| formula | space group | theory | E_form [eV atom⁻¹] |
|---|---|---|---|
| MgHgSi2P4 | I-4 | DFT-HSE06 | -0.3 |
| sudburyite (palladium monoantimonide) | - | DFT-r2SCAN | -0.4 |
| Bi₂O₂Te (bismuth oxytelluride) | No. 139 | DFT-r2SCAN | -1.0 |
| YCoGa intermetallic | No. 62 | DFT-PBEsol | -0.5 |
| BaNiSn₃ intermetallic | No. 107 | DFT-r2SCAN | -0.5 |
| Cs2Mo4O13 | P-1 | r²SCAN+rVV10 | -2.2 |
| mercury cadmium tin antimonide HgCdSn₂Sb₄ | No. 82 | r²SCAN+rVV10 | 0.0 |
| rubidium potassium bismuth chloride RbK₁₅Bi₈Cl₄₀ | No. 1 | HSEsol | -1.6 |
| samarium silver arsenide SmAgAs₂ | No. 62 | DFT-r2SCAN | -0.9 |
| VCu₂ intermetallic | No. 129 | DFT-r2SCAN | 0.0 |
| lithium magnesium tin sulfide Li₂MgSnS₄ | No. 31 | DFT-r2SCAN | -1.2 |
| Zr₄O₅N₂ | No. 108 | DFT-HSE06 | -3.0 |
| cadmium beryllium telluride CdBe₂Te₃ | No. 9 | r²SCAN+rVV10 | -0.5 |
| WNb₄In₃Bi₈O₂₈ | No. 1 | DFT-r2SCAN | -1.9 |
| Fe₅Ni₄ intermetallic | No. 139 | DFT-r2SCAN | -0.1 |
| rubidium zinc sulfide Rb₂Zn₃S₄ | No. 72 | DFT-r2SCAN | -1.2 |
| LaNiZn intermetallic | No. 62 | DFT-r2SCAN | -0.4 |
| LaCuSn₂ intermetallic | No. 129 | DFT-r2SCAN | -0.5 |
| Ag2CdS2 | P21/c | r²SCAN+rVV10 | -0.3 |
| Heusler InHfPd₂ | - | r²SCAN+rVV10 | -0.7 |
| Zn₈Si₈BiSb₃As₁₂ | No. 5 | r²SCANh | -0.2 |
| Rb2CeO3 | C2/m | DFT-r2SCAN | -2.6 |
| MgZr(PO₄)₂·4H₂O | No. 2 | r²SCAN+rVV10 | -2.0 |
| calcium nickel oxide CaNi₄O₈ | No. 166 | DFT-r2SCAN | -1.4 |